Simulation summary

O₆Pb₂SnTi in I4mm was studied in LDA, where its hole effective mass (harmonic mean over directions) equals 0.589 m_e.
AlN₂Y in R3̄m was studied in PBEsol, where its hole effective mass (harmonic mean over directions) equals 0.450 m_e, its Hill-averaged shear modulus G_H equals 100.3 GPa, its Young's modulus E in the Hill approximation equals 257.6 GPa, its elastic constant C11 equals 349.9 GPa and its elastic constant C12 equals 139.0 GPa.
Within optB88-vdW, MoSSe₇W₃ in P3m1 is found to have a hole effective mass (harmonic mean over directions) of 1.008 m_e.
Within r2SCAN, AlGaO₃ in R3m is found to have a hole effective mass (harmonic mean over directions) of 0.831 m_e.